Calculated properties

BaLaCoMnO6 (P-1) by r2SCAN+U -> crystal density 6.60 g/cc, E_hull (compound itself excluded from the hull) 12 meV/atom
K3Eu2TaO6 (C2/m) by PBE -> crystal density 5.88 g/cc, E_hull (compound itself excluded from the hull) 87 meV/atom, crystal binding energy relative to isolated atoms 5.08 eV/atom
CaAl2O4 (P-1) by r2SCAN -> crystal density 3.48 g/cc, crystal binding energy relative to isolated atoms 6.26 eV/atom; vs experiment: CaAl2O4 (monoclinic, P21/c): density 2.98 g/cm³ (298 K)
LuReMn (Imma) by r2SCAN -> crystal density 13.28 g/cc, E_hull (compound itself excluded from the hull) 45 meV/atom, crystal binding energy relative to isolated atoms 5.24 eV/atom, electronic DOS g(EF) 0.68 per eV per atom